DFT results

PBEsol+D3(BJ) gives the (100) surface plane of HgGeSe [Pmn2_1] (d_slab = 11.6 Å) (remark: doubtful: it includes the strain energy of another functional's geometry) a surface energy of 0.52 J/m2.

SG4 predicts that Pt2Mg3 [C2/m] has a density of states within about 0.4 eV of the Fermi level of 0.374 states/eV per atom.

DFT (PBEsol) predicts that neutral Te_Se (next to 4 Hg) in CdHg5Se2Te4 [Cm] (calculated in a cell of 36 atoms) has a theoretical gap between filled and empty levels of 0.000 eV.

SevenNet-0 (machine-learned potential) gives a neutral I-on-Pd antisite in Cs2PdI2Br4 [I4/mmm] (36-atom cell, from the pure elements) a defect formation energy of 1.14 eV.